## tetragonal Au₈Al (space group #139)
DFT-r2SCAN results
volume: 17.2 Å³ per atom

## orthorhombic BaIn₂Ga (space group #38)
PET-OMAD-S (machine-learned potential) results
volume: 27.4 Å³ per atom

## tetragonal Y₂AuSi₂ (space group #127)
PET-OMAD-S (machine-learned potential) results
volume: 19.6 Å³ per atom

## orthorhombic CsTlCu₂Cl₄ (space group #23)
DFT-r2SCAN results
volume: 30.7 Å³ per atom